First-principles data

Formula & Symmetry & Case & Functional & Energy of the cheapest swap of two unlike atoms [eV] \\
\hline
IrSiY & P2$_{1}$3 & - & r2SCAN meta-GGA & 2.77 \\
Ca$_{2}$GaNPb & P2$_{1}$/m & - & r2SCAN meta-GGA & 1.74 \\
AgBa$_{2}$O$_{4}$Sc & P4/mmm & - & r2SCAN meta-GGA & 3.58 \\
Si$_{3}$Y & Cmcm & - & r2SCAN meta-GGA & 2.29 \\
NaSmTe2 & R-3m & elements: metals & r2SCAN meta-GGA & 0.88 \\
Ag$_{3}$BiSe$_{4}$ & C2/m & - & r2SCAN meta-GGA & 0.50 \\
B20 MnSi & P213 & - & r2SCAN meta-GGA & 2.74 \\
Co$_{3}$Mg$_{2}$Si & R$\bar{3}$m & - & r2SCAN meta-GGA & 0.95 \\